{"formula": "monoclinic Tl₂CrU₂S₆", "sg": "C2/m", "xc": "r²SCAN+rVV10", "mean Bader basin volume (Tl) [Å³]": 31.1, "mean Bader basin volume (Cr) [Å³]": 10.5, "mean Bader basin volume (U) [Å³]": 20.1, "mean Bader basin volume (S) [Å³]": 28.4}
{"formula": "tetragonal CoCrRuO₆", "sg": "P4₂nm", "xc": "r²SCAN+U", "mean Bader basin volume (Co) [Å³]": 7.1, "mean Bader basin volume (Cr) [Å³]": 6.9, "mean Bader basin volume (Ru) [Å³]": 9.7, "mean Bader basin volume (O) [Å³]": 10.4}
{"formula": "orthorhombic Cs₂VTe₃", "sg": "Cmcm", "xc": "r²SCAN+rVV10", "mean Bader basin volume (Cs) [Å³]": 40.7, "mean Bader basin volume (V) [Å³]": 12.6, "mean Bader basin volume (Te) [Å³]": 50.1}
{"formula": "monoclinic Ca₄SnBi₂", "sg": "C2/m", "xc": "r²SCAN+rVV10", "mean Bader basin volume (Ca) [Å³]": 16.6, "mean Bader basin volume (Sn) [Å³]": 51.4, "mean Bader basin volume (Bi) [Å³]": 55.8}
{"formula": "monoclinic NiAuZn", "sg": "Cm", "xc": "r²SCAN", "mean Bader basin volume (Ni) [Å³]": 11.6, "mean Bader basin volume (Au) [Å³]": 18.5, "mean Bader basin volume (Zn) [Å³]": 11.1}
{"formula": "rhombohedral Ce₄Fe₃B₆", "sg": "R-3m", "xc": "r²SCAN", "mean Bader basin volume (Ce) [Å³]": 20.6, "mean Bader basin volume (Fe) [Å³]": 16.3, "mean Bader basin volume (B) [Å³]": 8.0}
{"formula": "monoclinic Ge₂ON₂", "sg": "Cc", "xc": "r²SCAN", "mean Bader basin volume (Ge) [Å³]": 8.6, "mean Bader basin volume (O) [Å³]": 16.6, "mean Bader basin volume (N) [Å³]": 15.8}
{"formula": "NiMn3Cm4O12", "sg": "P-1", "xc": "r²SCAN+U", "mean Bader basin volume (Ni) [Å³]": 8.4, "mean Bader basin volume (Mn) [Å³]": 7.2, "mean Bader basin volume (Cm) [Å³]": 16.1, "mean Bader basin volume (O) [Å³]": 11.5}
{"formula": "orthorhombic LiTlNpSe₃", "sg": "Cmcm", "xc": "r²SCAN+rVV10", "mean Bader basin volume (Li) [Å³]": 3.5, "mean Bader basin volume (Tl) [Å³]": 30.7, "mean Bader basin volume (Np) [Å³]": 20.4, "mean Bader basin volume (Se) [Å³]": 34.6}
{"formula": "Li3WF7", "sg": "R3m", "xc": "r²SCAN+U", "mean Bader basin volume (Li) [Å³]": 3.3, "mean Bader basin volume (W) [Å³]": 11.3, "mean Bader basin volume (F) [Å³]": 15.0}
{"formula": "Eu4OI6", "sg": "P63mc", "xc": "r²SCAN+rVV10", "mean Bader basin volume (Eu) [Å³]": 21.3, "mean Bader basin volume (O) [Å³]": 15.9, "mean Bader basin volume (I) [Å³]": 44.3}
{"formula": "tetragonal KNa₂BN₂", "sg": "I4/mmm", "xc": "r²SCAN", "mean Bader basin volume (K) [Å³]": 20.5, "mean Bader basin volume (Na) [Å³]": 9.0, "mean Bader basin volume (B) [Å³]": 3.4, "mean Bader basin volume (N) [Å³]": 24.5}
{"formula": "tetragonal MgCrSn₄", "sg": "I4/mcm", "xc": "r²SCAN", "mean Bader basin volume (Mg) [Å³]": 6.7, "mean Bader basin volume (Cr) [Å³]": 15.8, "mean Bader basin volume (Sn) [Å³]": 29.2}
{"formula": "MnNiIr2", "sg": "I-4m2", "xc": "r²SCAN", "mean Bader basin volume (Mn) [Å³]": 9.2, "mean Bader basin volume (Ni) [Å³]": 10.3, "mean Bader basin volume (Ir) [Å³]": 16.3}
{"formula": "trigonal Ca₂N", "sg": "P-3m1", "xc": "r²SCAN+rVV10", "mean Bader basin volume (Ca) [Å³]": 24.6, "mean Bader basin volume (N) [Å³]": 22.2}
{"formula": "monoclinic Y₅Se", "sg": "Cm", "xc": "r²SCAN", "mean Bader basin volume (Y) [Å³]": 30.1, "mean Bader basin volume (Se) [Å³]": 30.9}
{"formula": "Ba3S4Br2", "sg": "C2/c", "xc": "r²SCAN+rVV10", "mean Bader basin volume (Ba) [Å³]": 27.0, "mean Bader basin volume (S) [Å³]": 28.5, "mean Bader basin volume (Br) [Å³]": 41.6}
{"formula": "monoclinic NaLiAg₂Cl₆", "sg": "C2/c", "xc": "r²SCAN+rVV10", "mean Bader basin volume (Na) [Å³]": 8.4, "mean Bader basin volume (Li) [Å³]": 3.6, "mean Bader basin volume (Ag) [Å³]": 19.6, "mean Bader basin volume (Cl) [Å³]": 30.7}
{"formula": "monoclinic Ag₂MgCl₆", "sg": "P2₁/c", "xc": "r²SCAN+rVV10", "mean Bader basin volume (Ag) [Å³]": 16.5, "mean Bader basin volume (Mg) [Å³]": 5.5, "mean Bader basin volume (Cl) [Å³]": 28.1}
{"formula": "Sr2Rh4ZnSb3", "sg": "P-4m2", "xc": "r²SCAN", "mean Bader basin volume (Sr) [Å³]": 18.3, "mean Bader basin volume (Rh) [Å³]": 22.2, "mean Bader basin volume (Zn) [Å³]": 15.2, "mean Bader basin volume (Sb) [Å³]": 23.6}
{"formula": "Ca4Au3Sn", "sg": "Pmm2", "xc": "r²SCAN", "mean Bader basin volume (Ca) [Å³]": 15.0, "mean Bader basin volume (Au) [Å³]": 36.6, "mean Bader basin volume (Sn) [Å³]": 40.1}
{"formula": "rhombohedral Rb₃Au₃As₂", "sg": "R-3m", "xc": "r²SCAN+rVV10", "mean Bader basin volume (Rb) [Å³]": 27.9, "mean Bader basin volume (Au) [Å³]": 27.9, "mean Bader basin volume (As) [Å³]": 33.1}
{"formula": "Ca2Pd3GaSi4", "sg": "P-4m2", "xc": "r²SCAN", "mean Bader basin volume (Ca) [Å³]": 13.2, "mean Bader basin volume (Pd) [Å³]": 21.7, "mean Bader basin volume (Ga) [Å³]": 16.2, "mean Bader basin volume (Si) [Å³]": 16.9}
{"formula": "monoclinic CsSn₅Cl₁₁", "sg": "C2/m", "xc": "r²SCAN+rVV10", "mean Bader basin volume (Cs) [Å³]": 39.3, "mean Bader basin volume (Sn) [Å³]": 22.9, "mean Bader basin volume (Cl) [Å³]": 30.9}